Simulation summary

Calculations on an H atom (of a hydroxyl; nearest O at 0.972 and 2.45 Å; its O has Zn at 1.94 Å (which has 4 O), Zn at 2.13 Å (3 O), In at 2.17 Å (6 O)) at interstitial H (charge -1; as a hydroxyl; nearest metals Zn at 2.4 Å, In at 2.5 Å, Zn at 2.5 Å, Zn at 2.9 Å and Ga at 3.1 Å) in low-density amorphous InGaZnO4 (4.75 g/cm³) with LAK on r²SCAN geometries (remark: such values missed their lab check, which had only other elements; a learned potential made the glass; metals trap two of the electrons, and in HSE06 such forms are almost never as stable as charge +1) yield a quadrupole coupling C_Q of ²H of 0.280 MHz and a field-gradient asymmetry η of 0.04.

With HSE06 (partly with r²SCAN force constants) + T-matrix and Boltzmann transport, we obtain for an interstitial lithium atom in alpha-Ga2O3 (charge state +1, free-carrier scattering neglected, defect concentration 1 × 10²⁰ cm⁻³, directionally averaged) (remark: the same calculation in r2SCAN missed its lab check on dopants that give free carriers; the defect's scattering is probably a little low) a lattice thermal conductivity at 300 K (with only the defect's force-constant change, as if it had no mass) of 13.8 W/(m K).

Calculations on an O atom (neighbours Ga at 1.94 Å (which has 5 O), Zn at 1.99 Å (5 O), In at 2.07 Å (6 O), In at 2.20 Å (5 O)) in a-InGaZnO (In:Ga:Zn = 5:1:6) (no defects, quench no. 3, restructured to lower energy, spectral broadening 1 eV, energy calibration based on the experimental peak position of ZnO) with LAK with a full core hole on r²SCAN geometries (remark: not checked against measurements; a learned potential made the glass) yield a peak cross-section of the O K-edge absorption (1st of 2 peaks) of 0.80 Mb and a peak cross-section of the O K-edge absorption (2nd of 2 peaks) of 0.90 Mb.

With HISS, we obtain for a gold substitutional on silicon in α-quartz SiO2 (#154) (N↑ − N↓ equivalent to 2 μB at q = +1 and 1 μB at q = 0) a mass-weighted displacement ΔQ between the charge states (+1/0) of 2.72 amu^½ Å and a largest displacement of an atom between the charge states (+1/0) of 0.27 Å.